compound  system  functional  remark  result
Ru(0001), with a quarter layer of O in hcp hollows (2×2)  band of the symmetric C-H stretch of CH3 bonded to Ru (one mode per cell) at the reacting site after the step Pt(MeCp)Me3 → Pt(MeCp)Me2* + Me*, 1.0 nm² cell  r2SCAN+rVV10  not checked against measurements; the product may have lower forms  IR band intensity per simulation cell (electric field along the surface normal) 4.1 km/mol
amorphous HfO2 with 6.7 F per nm²  etch step *HfF4 + HCl(g) → *HfF4-Cl + H (on 1 O), where Cl is shared with Hf (HCl splitting its H-Cl bond), at a site where one Hf atom starts bonded to O at 1.96, O at 2.03, O at 2.03, F at 2.16, F at 2.18, F at 2.25, F at 2.43 Å, 1.19 nm² cell  RPBE//r2SCAN+rVV10  not checked against measurements; a barrierless path may exist; a higher saddle may lie on the way; one patch of a glass that a learned potential made; one site of one small amorphous model; other bonds change too; the product isn't quite the equation's; the saddle covers only a later part of the step; the saddle covers only part of the step; the saddle may be that of another motion; the surface is metastable, as it has a lower form  Ea,rev 0.49 eV
reactant complex of the gas-phase ligand exchange W((CH3)3CN)2(N(CH3)2)2 + AlH3 → WH((CH3)3CN)2(N(CH3)2) + AlH2(N(CH3)2)  spin multiplicity 1  ωB97X-D3(BJ)  -  molar entropy at 298 K and 1 bar referenced to the isolated reactants -188.6 J/(mol K); W···Al separation in the additional bonding contact between the reactants 2.86 Å; bond order (Mayer) of the additional W···Al bonding interaction between the reactants 0.22; N···Al separation in the additional bonding contact between the reactants 1.89 Å; bond order (Mayer) of the additional N···Al bonding interaction between the reactants 0.76; net charge of the first reactant fragment from Hirshfeld population analysis 0.21 e
an N vacancy near the interface of SiO2 on the polar faces of Al0.25Ga0.75N  5.9 Å into the Al0.25Ga0.75N from interface 2, the N face, (000-1), of Al0.25Ga0.75N against SiO2, total charge +2, reaction: H in the N vacancy → the vacancy + H on a nearby anion  HSE06  one path at one site in one model; not checked against measurements  ΔE‡ (forward) 2.39 eV
a-InZnO (In:Zn = 1:1)  In atom (bonded to 5 O and 1 H; to 5 O without the defect; 1.85 Å from the defect) at interstitial H (charge -1; as H on metal; nearest metals In at 1.8 Å, In at 1.9 Å, Zn at 2.9 Å, Zn at 3.0 Å and Zn at 3.2 Å)  LAK on r2SCAN geometries  such values missed their lab check, which had only other elements; a learned potential made the glass; usually not the lowest form at this charge  ¹¹⁵In quadrupole coupling C_Q (eQV_zz/h) 202 MHz
(001)-oriented LaNiO₃/P4mm-PbZr₀.₅Ti₀.₅O₃/LaNiO₃ heterostructure with LaO-terminated electrodes under short-circuit boundary conditions  17 cation monolayers, terminated by (Zr,Ti)O₂ planes, ordered alloy, strained cubic perovskite LaNiO₃ fitted to the film, sharp single-domain model  RPBE on r2SCAN+rVV10 geometries  the same calculation in r2SCAN+rVV10 missed its lab check; the electrode is strained by up to 5.1%; sensitive to spin; carriers spilled into the film in r2SCAN+rVV10, so barriers and fields reflect a pinned band edge, not the interface; includes any change in the interface's bonding  change in electron Schottky barrier height on polarization reversal (P away from minus toward the electrode) 1.72 eV
SiO₂(101) (α-cristobalite, 4.9 NH₂/nm²)  reaction N-H* + SiH(NMe2)3 → N-SiH(NMe2)2* + HNMe2 (first ligand exchange), periodic cell with a 1.63 nm² cross section  transition-state theory on rev-vdW-DF2//r2SCAN+rVV10  r2SCAN+rVV10 missed its lab check on barriers; the surface is metastable, as it has a lower form  lg(k/s⁻¹) for passage over the barrier from the adsorbed state at 100 °C -6.7; lg(k/s⁻¹) for passage over the barrier from the adsorbed state at 200 °C -2.8; lg(k/s⁻¹) for passage over the barrier from the adsorbed state at 300 °C -0.2; lg(k/s⁻¹) for passage over the barrier from the adsorbed state at 400 °C 1.5
monoclinic Hf₀.₅Zr₀.₅O₂ of space group P21/c doped with Sc at a 6.25% cation-site fraction and H at a 3.12% anion-site fraction  σ = 0, single SQS configuration, Hf₁₅Zr₁₅Sc₂O₆₂H₂  r2SCAN+rVV10  -  average Z*_Born(Sc) 3.90 e; average Z*_Born(Hf) 5.15 e; average Z*_Born(Zr) 5.22 e; average Z*_Born(O) -2.60 e; average Z*_Born(H) -0.91 e